Computed values

crystal  space group  system  theory  remark  result
Pb<sub>5</sub>CdS<sub>6</sub>  C2/m  -  DFT-PBEsol  doubtful  static ε<sub>r</sub> 98.8
VTi<sub>3</sub>C<sub>2</sub>P<sub>2</sub> (11-20) surface  P3m1  6.2 Å thick layer  DFT-HSE06  doubtful: it includes the strain energy of another functional's geometry  surface energy γ 2.54 J/m²
Nb<sub>2</sub>CSe<sub>2</sub>  P-3m1  -  HSEsol  -  DOS within ~0.2 eV of E<sub>F</sub> 0.175 states/eV per atom
CrIn<sub>2</sub>ScO<sub>6</sub>  R3  tin substitutional on indium (Sn<sub>In</sub>) (site 2 of 2), 1-in-8 replacement  DFT-PBEsol  -  total magnetization of the cell 11.07 μB; largest single-site spin moment (m<sub>max</sub>) 2.478 μB